DFT results

SiO$_2$(101) (α-cristobalite, 4.9 single silanols/nm²), band of the O-H stretch of weakly hydrogen-bonded OH bonded to B (one mode per cell) at the reacting site before the step B-O-H* + Hf(NMe2)4 → B-O-Hf(NMe2)3* + HNMe2 (earlier: BCl3 binds at O-H and loses Cl as HCl, then H2O replaces the grafted group's Cl with OH, releasing HCl (twice)), 1.6 nm² cell by GGA-PBEsol (remark: not checked against measurements; rough, from few k-points) -> integrated IR absorption intensity per cell, summed over both in-plane polarisations 200 km/mol